Simulation summary

- PtS8SnZr2 in C2/c: PBEsol0 (remark: doubtful: it includes the strain energy of another functional's geometry) ΔE relative to the C2/m ordered structure (67% unlike pairs) -4.066 meV per atom